DFT results

[WC] MgMnMo2O8 in P2, #3, 1 + 1 superlattice: maximum local spin moment = 4.108 Bohr magnetons
[r²SCAN+D3(BJ)] HfTiBr3Cl3 in P31m, 1 + 1 superlattice: ΔH_f = -1.86 eV/atom
[HISS+SOC] orthorhombic Ti3Sn: computed bandgap energy = 0.00 eV
[r²SCAN] MoPd3 in I4/mmm, #139: mean atomic volume = 14.9 Å^3/atom
[r²SCAN] Si2SnGe in P-4m2, #115, 1 + 1 superlattice: G_Hill = 50.94 GPa, E_VRH = 123.8 GPa, isotropic Poisson ratio (VRH) = 0.215, estimated Vickers hardness (empirical correlation) = 7.692 GPa, longitudinal wave velocity of the polycrystalline aggregate = 5.747 km/s, transverse acoustic velocity v_T in polycrystalline form = 3.461 km/s
[r²SCAN+D3(BJ)] zinc-blende ZnSe: orientationally averaged effective hole mass (harmonic average) = 0.281 m_0; vs experiment: hole mass = 0.6 m_e (zincblende, 300 K)
[GW (G0W0@PBEsol)] Mg3ZnSe2S2 in Cmm2, #35, 1 + 1 superlattice: median optical transition energy = 7.793 eV
[HSE] Pt2B in P63/mmc, #194: electronic density of states near the Fermi level (within about 0.4 eV) = 0.426 states/eV per atom